First-principles data

Q: What does HSE06-D3(BJ)//r²SCAN+rVV10 give for the reaction Hf(C2H5)2* + F* + Zn(C2H5)2(g) → Hf(C2H5)3* + ZnF(C2H5)(g) at a top Hf atom (originally bonded to 5 F and 1 O) on am-HfO2 with 6.7 F per nm² of surface (1.19 nm² slab cell) (remark: not checked against measurements; a state may be metastable; one patch of a glass that a learned potential made; the surface is metastable, as it has a lower form)?
A: The reaction energy of the ligand's uptake is 1.46 eV.

Q: What does rev-vdW-DF2//r²SCAN+rVV10 give for the reaction LaH* + F* + SiH4(g) → LaH2* + SiH3F(g) at a top La atom (originally bonded to 9 F) on LaF3(0001) (1.33 nm² slab cell) (remark: not checked against measurements)?
A: The reaction energy of the ligand's uptake is 1.29 eV.

Q: What does rev-vdW-DF2//r²SCAN+rVV10 give for the reaction Al(acac)2* + Hacac(g) → Al(acac)3* + H* (on O) at a top Al atom (originally bonded to 3 O) on amorphous Al2O3 with an unpassivated surface (1.11 nm² slab cell) (remark: not checked against measurements; a state may be metastable; crowded by its periodic images; one patch of a glass that a learned potential made)?
A: The reaction energy of the ligand's uptake is -1.07 eV.

Task: estimate the RPBE//r²SCAN+rVV10 result for the reaction Ga* + F* + iPrOH(g) → Ga(OiPr)* + HF(g) at a top Ga atom (originally bonded to 3 F and 2 O) on fluorinated β-Ga2O3(010), with 11.6 F per nm² (1.37 nm² cell) (remark: not checked against measurements; the surface is metastable, as it has a lower form).
Answer: reaction energy of the ligand's uptake 0.10 eV

Task: estimate the r²SCAN+rVV10 result for the reaction Hf(CH3)2* + F* + Al(CH3)3(g) → Hf(CH3)3* + AlF(CH3)2(g) at the added Hf atom (originally bonded to 6 F) on HfF4(100) with an extra HfF4 formula unit (1.52 nm² slab cell) (remark: not checked against measurements).
Answer: reaction energy of the ligand's uptake 0.56 eV

Q: What does HSE06-D3(BJ)//r²SCAN+rVV10 give for the reaction In(Me2amd)* + F* + H(Me2amd)(g) → In(Me2amd)2* + HF(g) (Me2amd = N,N'-dimethylacetamidinate) at a top In atom (originally bonded to 3 O and 3 F) on fluorinated In2O3(111) surface of the bixbyite phase at a F coverage of 3.4 nm⁻² (1.78 nm² slab cell) (remark: not checked against measurements; a state may be metastable)?
A: The reaction energy of the ligand's uptake is 0.28 eV.

Task: estimate the r²SCAN+rVV10 result for the reaction AlBr2* + F* + HBr(g) → AlBr3* + HF(g) at the added Al atom (originally bonded to 5 F) on α-AlF3(01-12) + 1 AlF3 (1.92 nm² slab cell) (remark: not checked against measurements; a state may be metastable).
Answer: reaction energy of the ligand's uptake 0.53 eV

Q: What does r²SCAN+rVV10 give for the reaction Hf(CO)* + CO(g) → Hf(CO)2* at a top Hf atom (originally bonded to already come out onto the surface, 6.3 Å from its site, and has 6 F) on m-HfO2(-111) fluorinated to 18.3 F per nm² (rebuilt surface structure, A_cell = 1.31 nm²) (remark: not checked against measurements; a state may be metastable; the surface has many rebuilt forms, and lower ones may exist; the surface is metastable, as it has a lower form)?
A: The reaction energy of the ligand's uptake is -0.53 eV.

Q: What does r²SCAN+rVV10 give for the reaction Zr* + pyridine(g) → Zr(py)* (py = pyridine) at the added Zr atom (originally bonded to 6 F) on β-ZrF4(100) with one added ZrF4 unit (1.54 nm² cell) (remark: not checked against measurements)?
A: The reaction energy of the ligand's uptake is -1.69 eV.